| crystal | symmetry | theory | work of adhesion to Ag(001) by r2SCAN+rVV10 [J/m²] | energy of the interface with Ag(001) by r2SCAN+rVV10 [J/m²] | wetting ratio with Ag(001) by r2SCAN+rVV10 |
|---|---|---|---|---|---|
| ordered Ta0.5Nb0.5ON | C2/m, #12 | r²SCAN+rVV10 | 0.75 | 1.65 | 0.29 |